1. InGaSe2 (R3m), sheet, 4 layers: r²SCAN+D4 (remark: doubtful) conduction band minimum below the vacuum level 5.0 eV
2. V3Co2NiSi3 (P3m1), nickel-site zinc (Zn_Ni), 1 in 4: PBE density of states N(E) averaged over approximately E_F ± 0.4 eV 0.558 states/eV per atom, spin polarization near E_F 19.13 %, total magnetic moment per cell 5.774 μ_B, maximum local spin moment 0.998 μ_B
3. Pt2GeSi (Pmma), (100) surface, 7.5 Å film: LDA (remark: doubtful: it includes the strain energy of another functional's geometry) surface formation energy 1.1 J/m^2
4. zincblende AlN(110) slab, 18.6 Å film: PBE surface formation energy 2.2 J/m^2
5. Zr3CuPd3Si2 (P-62m): WC calculated band gap E_g 0.0 eV
6. delta-MoN (P63mc), nitrogen-site oxygen (O_N) (site 2 of 2), 1 in 16: BLYP density of states N(E) averaged over approximately E_F ± 0.4 eV 0.387 states/eV per atom
7. half-Heusler ScPtSb (F-43m), neutral Sc-on-Sb antisite, 24-atom cell, from the pure elements: r²SCAN defect formation energy 1.7 eV
8. Sc3AlN4 (Pm-3m), neutral O interstitial, 32-atom cell: PBE (remark: doubtful: the moment doesn't fit the electron count, so bands are partly filled on this k-mesh) total magnetic moment per cell 1.851 μ_B, maximum local spin moment 0.328 μ_B